DFT results

[r2SCAN+rVV10] Cu (100) [Fm3̄m]/GaN (112̄0) [P6₃mc] (remark: this method failed a lab check: work of separation): interfacial work of separation = 1.84 J/m2